[transition-state theory on optB88-vdW//r²SCAN+rVV10] bare Mo(110) surface, reaction AlCl3 → AlCl* + Cl* + Cl*, lateral cell area 1.12 nm², under 10 Pa of gas (remark: r2SCAN+rVV10 missed its lab check on sticking probabilities; an upper limit; no saddle was found): log10 of the reactive sticking coefficient at 250 °C = 0.0
[transition-state theory on rev-vdW-DF2//r²SCAN+rVV10] aminated monoclinic HfO2(001), with 3.8 bridging NH2 and 3.8 bridging OH per nm², reaction O-H* + HfCl4 → O-HfCl3* + HCl at a full inhibitor layer of butanethiol (bound by BuSH + NH2* → C4H9S* + NH3; 3.8 per nm²), less one molecule per cell,, 1.06 nm² cell, gas at 10 Pa (remark: not checked against measurements; no saddle was found; the products lie above the transition state; the slab has a lower form; with estimated vibrations): log10 of the reactive sticking coefficient at 250 °C = -0.2
[transition-state theory on r²SCAN+rVV10] bare W(110) surface, reaction WOCl4 → WOCl3* + Cl* at a full inhibitor layer of (dimethylamino)trimethylsilane (bound by SiMe3(NMe2) → SiC5H14N* + ½ H2; 2.0 per nm²), less one molecule per cell,, lateral cell area 1.48 nm², under 10 Pa of gas (remark: not checked against measurements; an upper limit; with estimated vibrations): log10 of the reactive sticking coefficient at 400 °C = 0.0
[transition-state theory on rev-vdW-DF2//r²SCAN+rVV10] a-TiO2 slab with 4.1 surface OH per nm², reaction Mo(C6H6)2 → Mo(C6H6)* + C6H6, lateral cell area 1.46 nm², under 10 Pa of gas (remark: this method missed its lab check on sticking probabilities; a lower path may exist; a spin crossing wasn't calculated; a structure isn't fully relaxed; one patch of a glass that a learned potential made; the saddle covers only part of the step; the saddle may be that of another motion): log10 of the reactive sticking coefficient at 250 °C = -5.7
[transition-state theory on r²SCAN+rVV10] bare C54-TiSi2(001) slab, reaction Hf(MeCp)2Me2 → C14H19Hf* + H* (by C-H scission; Hf(MeCp)2Me2 = dimethylbis(methylcyclopentadienyl)hafnium), lateral cell area 1.57 nm², under 10 Pa of gas (remark: this method missed its lab check on sticking probabilities; the slab has a lower form): log10 of the reactive sticking coefficient at 250 °C = 0.0
[transition-state theory on optB88-vdW//r²SCAN+rVV10] bare TiN(100), reaction [C4H9S]* + Ru(acac)2(CO)2 → [C4H9S]Ru(acac)2(CO)* + CO (Ru(acac)2(CO)2 = bis(acetylacetonato)dicarbonylruthenium) at a full inhibitor layer of butanethiol (bound by BuSH → C4H9S* + ½ H2; 5.6 per nm²), less one molecule per cell,, 1.78 nm² cell, gas at 10 Pa (remark: not checked against measurements; a higher saddle may lie on the way; a structure isn't fully relaxed; from a constrained structure, not a true saddle; the products lie above the transition state; the reference layer relaxed to a lower form; with estimated vibrations): log10 of the reactive sticking coefficient at 250 °C = -33.9
[transition-state theory on rev-vdW-DF2//r²SCAN+rVV10] bare Cu(111) surface, reaction [C6H5FN]* + HfCl4 → Cl* + [C6H5FN]HfCl3 at a full inhibitor layer of FC6H4NH2 (bound by FC6H4NH2 → C6H5NF* + ½ H2; 5.4 per nm²), lateral cell area 1.48 nm², under 10 Pa of gas (remark: not checked against measurements; a surface atom is drawn up, over an unknown barrier; no saddle was found; the products lie above the transition state; with estimated vibrations): log10 of the reactive sticking coefficient at 250 °C = -15.6
[transition-state theory on optB88-vdW//r²SCAN+rVV10] bare Ru(0001) surface, reaction [C4H9S]* + TiI4 → I* + [C4H9S]TiI3 at a full inhibitor layer of butanethiol (bound by BuSH → C4H9S* + ½ H2; 5.7 per nm²), less one molecule per cell,, lateral cell area 1.57 nm², under 10 Pa of gas (remark: not checked against measurements; from a constrained structure, not a true saddle; the products lie above the transition state; the top may be a constrained point on the way into the layer; with estimated vibrations): log10 of the reactive sticking coefficient at 400 °C = -5.4
[transition-state theory on ωB97M-V//r²SCAN+rVV10] a-SiO2 slab with 4.1 surface OH per nm², reaction O-H* + Mn(iPr-amd)2 → O-Mn(iPr-amd)* + HiPr-amd (Mn(iPr-amd)2 = bis(N,N'-diisopropylacetamidinato)manganese), lateral cell area 1.45 nm², under 10 Pa of gas (remark: r2SCAN+rVV10 missed its lab check on sticking probabilities; an upper limit; no saddle was found; one patch of a glass that a learned potential made; the slab has a lower form): log10 of the reactive sticking coefficient at 250 °C = 0.0
[transition-state theory on r²SCAN+rVV10] bare cubic TaN(100), distorted, reaction Hf(NO3)4 → HfN2O7* + NO2* + NO3* (in which further bonds part too), 1.54 nm² cell, gas at 10 Pa (remark: this method missed its lab check on sticking probabilities; a lower, reacted state exists; a structure isn't fully relaxed; an upper limit; no saddle was found; the ideal slab's distortion is peculiar to this cell): log10 of the reactive sticking coefficient at 250 °C = 0.0
[transition-state theory on r²SCAN+rVV10] rutile SnO2(110) bearing 4.7 on-top (terminal) OH and 4.7 bridging OH per square nanometre, reaction O-H* + HfCp(NMe2)3 → O-Hf(C5H5)(NMe2)2* + HNMe2 (HfCp(NMe2)3 = (cyclopentadienyl)tris(dimethylamido)hafnium), lateral cell area 1.29 nm², under 10 Pa of gas (remark: this method missed its lab check on sticking probabilities; an upper limit; no saddle was found; sensitive to the slab's thickness): log10 of the reactive sticking coefficient at 250 °C = 0.0
[transition-state theory on rev-vdW-DF2//r²SCAN+rVV10] bare Co(0001) surface, reaction Mo(PhEt)2 → Mo(PhEt)* + PhEt* (Mo(PhEt)2 = bis(ethylbenzene)molybdenum), lateral cell area 1.47 nm², under 10 Pa of gas (remark: this method missed its lab check on sticking probabilities; a structure isn't fully relaxed; from a constrained structure, not a true saddle; with estimated vibrations): log10 of the reactive sticking coefficient at 250 °C = 0.0
[transition-state theory on rev-vdW-DF2//r²SCAN+rVV10] a-Si2N2O with mixed termination (1.7 NH2 + 3.4 OH + 3.4 NH per nm²), reaction N-H* + MoCl5 → N-MoCl4* + HCl, lateral cell area 1.18 nm², under 10 Pa of gas (remark: this method missed its lab check on sticking probabilities; its edge-sharing tetrahedra may be unusually reactive; one patch of a glass that a learned potential made; the slab has a lower form; with estimated vibrations): log10 of the reactive sticking coefficient at 250 °C = -2.3
[transition-state theory on HSE06-D3(BJ)//r²SCAN+rVV10] hydroxylated monoclinic ZrO2(-111), with 4.5 bridging OH per nm², carrying the product of O-H* + Mo(NMe2)4 → O-Mo(NMe2)3* + HNMe2, reaction Mo(NMe2)3* + H2 → MoH(NMe2)2* + HNMe2 (with further changes of bonds), lateral cell area 1.33 nm², under 10 Pa of gas (remark: not checked against measurements; a barrierless path may exist; the precursor's own reaction is doubtful): log10 of the reactive sticking coefficient at 250 °C = -9.8
[transition-state theory on r²SCAN+rVV10] Si(100) (2×1) reconstructed surface with every dimer atom capped by one Cl, reaction RuO4 → RuO3* + O* (opening one of the surface's Si-Si bonds, with one of its O inserted into a bond of the surface), lateral cell area 1.18 nm², under 10 Pa of gas (remark: this method missed its lab check on sticking probabilities; a higher saddle may lie on the way; a lower, reacted state exists; a structure isn't fully relaxed): log10 of the reactive sticking coefficient at 250 °C = 0.0
[transition-state theory on rev-vdW-DF2//r²SCAN+rVV10] Si0.5Ge0.5(100), with OH on each dimer's Si and H on its Ge, on alternate sides of the row, reaction MoF6 → MoF6* (in which the surface's Si-Ge bond parts), 1.22 nm² cell, gas at 10 Pa (remark: this method missed its lab check on sticking probabilities; a spin crossing wasn't calculated; its electronic state is in doubt; one random arrangement of the alloy; the path was followed in a higher electronic state; with estimated vibrations): log10 of the reactive sticking coefficient at 250 °C = -3.0
[transition-state theory on optB88-vdW//r²SCAN+rVV10] disordered RuO2 layer on Ru(0001), with 3.8 OH per nm² (a model of ruthenium's native oxide), reaction HfCl4 → HfCl3* + Cl* at a full inhibitor layer of pyridine (bound by pyridine → pyridine*; 1.9 per nm²), lateral cell area 1.57 nm², under 10 Pa of gas (remark: not checked against measurements; an upper limit; its electronic state is in doubt; one patch of a glass that a learned potential made; the reference layer relaxed to a lower form; with estimated vibrations): log10 of the reactive sticking coefficient at 250 °C = 0.0
[transition-state theory on rev-vdW-DF2//r²SCAN+rVV10] bare Pt(111) surface, reaction C4H7O* + H2 → butanal + H* at a full inhibitor layer of butanal (bound by butanal → C4H7O* + ½ H2; 5.4 per nm²), lateral cell area 1.67 nm², under 10 Pa of gas (remark: r2SCAN+rVV10 missed its lab check on layers' densities and losses; a barrierless path may exist; a higher saddle may lie on the way; an unconfirmed saddle): log10 of the reactive sticking coefficient at 250 °C = -8.7
[transition-state theory on optB88-vdW//r²SCAN+rVV10] a-Al2O3 slab with 7.2 surface OH per nm², reaction O-H* + SiCl4 → O-SiCl3* + HCl, lateral cell area 1.11 nm², under 10 Pa of gas (remark: r2SCAN+rVV10 missed its lab check on sticking probabilities; a lower path may exist; an adduct forms first, over the path's highest saddle; one patch of a glass that a learned potential made; other bonds change too; the slab has a lower form): log10 of the reactive sticking coefficient at 250 °C = -0.3
[transition-state theory on rev-vdW-DF2//r²SCAN+rVV10] AlN(0001), with NH2 on three in four of the top Al atoms and NH3 on the rest, reaction Mo(PhEt)2 → Mo(PhEt)* + PhEt (Mo(PhEt)2 = bis(ethylbenzene)molybdenum), 1.00 nm² cell, gas at 10 Pa (remark: this method missed its lab check on sticking probabilities; a higher saddle may lie on the way; a lower path may exist; a structure isn't fully relaxed; an unconfirmed saddle; from a constrained structure, not a true saddle; the polar slab has an unscreened field): log10 of the reactive sticking coefficient at 250 °C = -15.9
[transition-state theory on optB88-vdW//r²SCAN+rVV10] hydroxylated wurtzite ZnO(0001) (5.6 bridging OH/nm²), reaction [C6H5N]H* + MoCl5 → [C6H5N]MoCl4* + HCl at a full inhibitor layer of aniline (bound by aniline + OH* → C6H6N* + H2O; 4.9 per nm²), lateral cell area 1.44 nm², under 10 Pa of gas (remark: not checked against measurements; from a constrained structure, not a true saddle; the polar slab has an unscreened field; with estimated vibrations): log10 of the reactive sticking coefficient at 400 °C = -31.6
[transition-state theory on HSE06-D3(BJ)//r²SCAN+rVV10] amorphous MoO3 with 4.1 OH per nm² (a model of molybdenum's native oxide), reaction O-H* + Ru(EtCp)2 → O-Ru(EtCp)* + EtCpH (Ru(EtCp)2 = bis(ethylcyclopentadienyl)ruthenium) at a full inhibitor layer of pyridine (bound by pyridine → C5H4N* + H*; 2.0 per nm²), 1.46 nm² cell, gas at 10 Pa (remark: not checked against measurements; a higher saddle may lie on the way; no saddle was found; one patch of a glass that a learned potential made; the products lie above the transition state; with estimated vibrations): log10 of the reactive sticking coefficient at 250 °C = -16.5
[transition-state theory on r²SCAN+rVV10] clean NiSi(010) (Pnma setting, b the shortest axis), reaction Hf(NMe2)4 → C8H23HfN4* + H* (by C-H scission; Hf(NMe2)4 = tetrakis(dimethylamido)hafnium) at a full inhibitor layer of butanethiol (bound by BuSH → C4H9S* + H*; 4.4 per nm²), lateral cell area 1.13 nm², under 10 Pa of gas (remark: not checked against measurements; the slab has a lower form; with estimated vibrations): log10 of the reactive sticking coefficient at 250 °C = -30.6
[transition-state theory on ωB97M-V//r²SCAN+rVV10] a-InGaZnO4 slab with 6.9 surface OH per nm², reaction O-H* + MoOCl4 → O-MoOCl3* + HCl, lateral cell area 1.16 nm², under 10 Pa of gas (remark: r2SCAN+rVV10 missed its lab check on sticking probabilities; a higher saddle may lie on the way; an unconfirmed saddle; from a constrained structure, not a true saddle; one patch of a glass that a learned potential made; the slab has a lower form; with estimated vibrations): log10 of the reactive sticking coefficient at 250 °C = 0.0
[transition-state theory on optB88-vdW//r²SCAN+rVV10] bare WC(0001), ending in W, reaction MoF6 → MoF4* + F* + F* (in which further bonds part too), 0.88 nm² cell, gas at 10 Pa (remark: r2SCAN+rVV10 missed its lab check on sticking probabilities; a higher saddle may lie on the way; an upper limit; no saddle was found; other bonds change too): log10 of the reactive sticking coefficient at 250 °C = 0.0
[transition-state theory on optB88-vdW//r²SCAN+rVV10] NH2/NH-terminated amorphous Si3N4 (4.3 NH2/nm², 4.3 NH/nm²), reaction N-H* + SiHCl3 → N-SiHCl2* + HCl, lateral cell area 1.16 nm², under 10 Pa of gas (remark: r2SCAN+rVV10 missed its lab check on sticking probabilities; a lower path may exist; an adduct forms first, over the path's highest saddle; its edge-sharing tetrahedra may be unusually reactive; one patch of a glass that a learned potential made; the slab has a lower form): log10 of the reactive sticking coefficient at 250 °C = -2.9
[transition-state theory on rev-vdW-DF2//r²SCAN+rVV10] pristine (110) surface of NiAl, reaction [C6H6N]* + HfCl4 → Cl* + [C6H6N]HfCl3 at a full inhibitor layer of aniline (bound by aniline → C6H6N* + ½ H2; 4.3 per nm²), less one molecule per cell,, lateral cell area 0.92 nm², under 10 Pa of gas (remark: not checked against measurements; from a constrained structure, not a true saddle; with estimated vibrations): log10 of the reactive sticking coefficient at 250 °C = -4.4